DFT results

[r2SCAN meta-GGA] rubidium auride (#225): density = 5.57 g/cc, ΔE vs. competing phases = 79 meV per atom, cohesion energy = 2.33 eV per atom [lab value: RbAu (CsCl type, Pm-3m): density = 6.78 g/cm³]
[r2SCAN+rVV10] Cs₂CdSnTe₄ (#121): bulk modulus = 19 GPa
[DFT (PBEsol)] YTh2H6 (P-3m1): net magnetic moment μ = 0.00 μB/atom
[r2SCAN meta-GGA] BaAuF (#129): computed VBM–CBM gap = 1.76 eV
[r2SCAN+U] FeMoO4 (P-1): mean atomic volume = 11.2 Å3/atom
[r2SCAN with independent particles and HSE06's gap] YNbO₃ (#29): polarization-dependent absorption edge shift = 1.71 eV, IPA optical dielectric constant = 6.52, photovoltaic efficiency limit for an absorber thickness of 500 nm = 17.2 %, linear absorption coefficient at a wavelength of 589 nm = 0.00 per μm
[r2SCAN+U] Li₄MoO₅ (#2): density = 3.85 g/cc, ΔE vs. competing phases = 11 meV per atom
[r2SCAN meta-GGA] SrSiTeO6 (P312): lattice thermal conductivity along the a axis at 300 K from the Boltzmann transport equation with r2SCAN = 12.96 W/(m K), phonon thermal conductivity along b at 300 K from r²SCAN Boltzmann transport calculations = 12.96 W/(m K), r2SCAN BTE lattice thermal conductivity along c at 300 K = 6.29 W/(m K), phonon mean free path at which the normalized cumulative κ_L reaches 0.5 (BTE with r2SCAN, T = 300 K) = 36.0 nm, directionally averaged lattice thermal conductivity κ_l at 300 K for a monoisotopic composition (Peierls–Boltzmann equation, r2SCAN) = 10.88 W/(m K), 4ph scattering rate Γ_4ph normalised by the total rate for heat-carrying modes at 300 K (BTE with r2SCAN force constants) = 4.8 %